DFT results

According to r2SCAN+rVV10, initially clean monoclinic HfO₂(-111) with 5.3 HBr per nm² adsorbed (periodic surface cell, 1.31 nm² in area) (remark: a rebuilt layer, which a real surface needn't reach; from a provisional projection) has a Br-Hf ICOHP (avg.), added Br attached to 1 Hf of -3.78 eV and an average covalent bond order ICOBI between Br and Hf for newly added Br bonded to 1 Hf of 0.66.